First-principles data

Al impurity on a mixed (Ge,Si) site at the interface between CoSi<sub>2</sub>(001) and Si<sub>0.5</sub>Ge<sub>0.5</sub>(001), 1.62×10¹⁴ per cm²
functional: DFT (r2SCAN)
remark: the contact is strongly strained; an idealized interface; this method failed its lab check
E<sub>rel</sub> (Ge site, Si<sub>0.5</sub>Ge<sub>0.5</sub> interior, main interface site = 0): 1.03 eV
E<sub>rel</sub> (Si site, Si<sub>0.5</sub>Ge<sub>0.5</sub> interior, main interface site = 0): 0.99 eV
dopant energy when replacing silicon in the seventh atomic layer on the Si<sub>0.5</sub>Ge<sub>0.5</sub> side, referenced to the principal interface site: 0.95 eV
energy of the impurity replacing Si in the third atomic layer of Si<sub>0.5</sub>Ge<sub>0.5</sub> with respect to the main interface site: 0.84 eV
relative energy E<sub>rel</sub> at the silicon site in the 1st atomic plane of Si<sub>0.5</sub>Ge<sub>0.5</sub> (main interface site taken as zero): 0.76 eV
energy for Si-site substitution in the second CoSi<sub>2</sub> atomic layer with respect to the main interfacial site: 0.00 eV

marcasite-type OsSb<sub>2</sub>(110)/zinc-blende AlSb(110) interface
functional: r²SCAN+rVV10 with HSE06 band edges
valence band offset (film relative to the substrate): -0.29 eV
conduction band offset (film relative to the substrate): -0.96 eV

trigonal Ti<sub>2</sub>O(0001)/orthorhombic SrZnO<sub>2</sub>(001) stack
functional: r²SCAN+rVV10
remark: this method failed a lab check: work of separation
ideal work of separation: 4.24 J/m2

hexagonal Hf<sub>2</sub>S(10-12)/monoclinic MgWO<sub>4</sub>(11-1) stack
functional: r²SCAN+rVV10
remark: this method failed a lab check: work of separation
ideal work of separation: 3.19 J/m2

Ta(110) on BaO(001) (rock salt structure)
functional: r²SCAN+rVV10 with HSE06 band edges
Schottky barrier Φ<sub>n</sub>: -0.35 eV

SiGe(110) contacted by ZrPd<sub>3</sub>
functional: r²SCAN with HSE06 band edges
remark: this method failed its lab check
Schottky barrier Φ<sub>n</sub>: 0.73 eV
Schottky barrier Φ<sub>p</sub>: 0.30 eV

Al(110)/1L α-In<sub>2</sub>Se<sub>3</sub> (octahedral In down) contact
functional: r²SCAN+rVV10 with HSE06 band edges
remark: the sheet didn't stay whole; this method failed a lab check: a barrier's change between two contacts, against spectra
Schottky barrier Φ<sub>n</sub>: -0.317 eV
Schottky barrier Φ<sub>p</sub>: 1.855 eV

orthorhombic GeAsSe(001)/monoclinic HfZrO<sub>4</sub>(001) [ferroelectric hafnia (100)] stack
functional: r²SCAN+rVV10
ideal work of separation: 0.49 J/m2
minimum distance across the interface d<sub>min</sub>: 2.94 angstrom
dipole potential step across the interface: -0.87 eV

cubic ZrMo<sub>2</sub>(110)/cubic Cs<sub>2</sub>SnCl<sub>6</sub>(110) stack
functional: r²SCAN+rVV10
minimum distance across the interface d<sub>min</sub>: 2.44 angstrom
dipole potential step across the interface: -0.40 eV

AlGaN (Al fraction 0.3125)/In<sub>0.1875</sub>Al<sub>0.6875</sub>Ga<sub>0.125</sub>N heterostructure, coherently strained to (0001)-oriented ZnO
functional: HSE06 with spin–orbit coupling
remark: this method failed a lab check: barrier for holes
valence band offset (first layer relative to the second layer): 0.164 eV

cubic GaSb(110)/tetragonal InGaSb<sub>2</sub>(100) [zincblende (110)] stack
functional: r²SCAN+rVV10
work of separation W<sub>sep</sub>: 1.27 J/m2
closest atomic contact across the interface: 2.65 angstrom
potential energy step across the interfacial dipole layer: -0.01 eV

Fddd TiSi2(111) on Pm-3m KTaO3(110)
functional: r²SCAN+rVV10 with HSE06 band edges
remark: this method failed a lab check: a barrier's change between two metals on one substrate
Schottky barrier Φ<sub>n</sub>: -0.23 eV
Schottky barrier Φ<sub>p</sub>: 3.66 eV

rhombohedral Ba<sub>3</sub>As<sub>2</sub>O<sub>8</sub>(0001)/tetragonal BaHfN<sub>2</sub>(001) interface
functional: r²SCAN+rVV10 with HSE06 band edges
valence band offset (film relative to the substrate): -3.73 eV
conduction band offset (film relative to the substrate): 0.40 eV

Pd(001) on HfO2(101) (tetragonal zirconia structure)
functional: r²SCAN+rVV10 with HSE06 band edges
Schottky barrier Φ<sub>n</sub>: 2.92 eV

Cd<sub>2</sub>SeTe(110) contacted by W
functional: DFT (r2SCAN)
interfacial energy: 2.01 J/m2

Si(110) contacted by Pt<sub>2</sub>Si, with B segregated at the interface
functional: DFT (r2SCAN)
interfacial energy: 0.73 J/m2

TiSi on Si(001), with segregated Mg
functional: DFT (r2SCAN)
interfacial energy: 1.49 J/m2

Ga<sub>2</sub>AsP(001) contacted by Ti<sub>2</sub>AlC
functional: DFT (r2SCAN)
interfacial energy: -0.25 J/m2

bcc Li(110)/tetragonal InGaP<sub>2</sub>(100) [zincblende (110)] stack
functional: r²SCAN+rVV10
remark: this method failed a lab check: work of separation
ideal work of separation: 1.76 J/m2

InAs/In0.625Al0.375As0.5Sb0.5 on InAs(001)
functional: HSE06 with spin–orbit coupling
conduction band offset (second layer relative to the first layer): 0.745 eV
valence band offset (first layer relative to the second layer): -0.257 eV
computed E<sub>g</sub>(first layer): 0.300 eV
computed E<sub>g</sub>(second layer): 0.787 eV

tetragonal TaO<sub>2</sub>(100) on rhombohedral CuRhO<sub>2</sub>(11-20)
functional: r²SCAN+rVV10 with HSE06 band edges
remark: this method failed a lab check: a barrier's change between two metals on one substrate
Schottky barrier Φ<sub>n</sub>: 0.54 eV
Schottky barrier Φ<sub>p</sub>: 1.76 eV

rhombohedral PdCoO<sub>2</sub>(0001)/trigonal BaMg<sub>2</sub>Bi<sub>2</sub>(0001) stack
functional: r²SCAN+rVV10
remark: this method failed a lab check: work of separation
ideal work of separation: 2.83 J/m2

cubic AlP(100)/orthorhombic Sb<sub>2</sub>Se<sub>3</sub>(100) interface
functional: r²SCAN+rVV10 with HSE06 band edges
valence band offset (film relative to the substrate): -0.04 eV
conduction band offset (film relative to the substrate): 0.89 eV

H as an interstitial at the interface of Si0.75Ge0.25 on Si(110), 1.19×10¹⁴ per cm²
functional: hybrid DFT (HSE06)
remark: the alloy is an ordered stand-in
segregation energy from bulk Si: -0.01 eV
ΔE<sub>seg</sub> (Si<sub>0.75</sub>Ge<sub>0.25</sub> bulk → interface): -0.01 eV
partitioning energy (bulk Si<sub>0.75</sub>Ge<sub>0.25</sub> minus bulk Si): 0.01 eV

Y5Si3 on Si(001), with segregated P
functional: DFT (r2SCAN)
interfacial energy: -0.04 J/m2

orthorhombic SrRuO<sub>3</sub>(010)/orthorhombic YGe<sub>3</sub>(010) stack
functional: r²SCAN+rVV10
ideal work of separation: 5.32 J/m2
minimum distance across the interface d<sub>min</sub>: 2.15 angstrom
interfacial contact potential: 2.08 eV

SiGe(110) contacted by HfW<sub>2</sub>
functional: r²SCAN with HSE06 band edges
remark: this method failed its lab check
Schottky barrier Φ<sub>n</sub>: 0.50 eV
Schottky barrier Φ<sub>p</sub>: 0.53 eV

orthorhombic Si<sub>2</sub>CN<sub>4</sub>(100)/rhombohedral AgInO<sub>2</sub>(01-12) interface
functional: r²SCAN+rVV10 with HSE06 band edges
valence band offset (film relative to the substrate): -0.57 eV
conduction band offset (film relative to the substrate): 3.58 eV

Ru(0001) on HfSiO4(100) (zircon structure)
functional: r²SCAN+rVV10
interfacial distance: 1.96 angstrom

R32 Ni3Se2(01-12) on F-43m InP(110)
functional: r²SCAN+rVV10 with HSE06 band edges
remark: this method failed a lab check: a barrier's change between two metals on one substrate
Schottky barrier Φ<sub>n</sub>: 0.41 eV
Schottky barrier Φ<sub>p</sub>: 0.98 eV

Y3Ge5 on Si(111)
functional: r²SCAN with HSE06 band edges
Schottky barrier Φ<sub>n</sub>: 0.16 eV
Schottky barrier Φ<sub>p</sub>: 0.96 eV

Ru2Si on Si(111), with segregated S
functional: r²SCAN with HSE06 band edges
remark: this method failed its lab check
Schottky barrier Φ<sub>n</sub>: 0.47 eV
Schottky barrier Φ<sub>p</sub>: 0.65 eV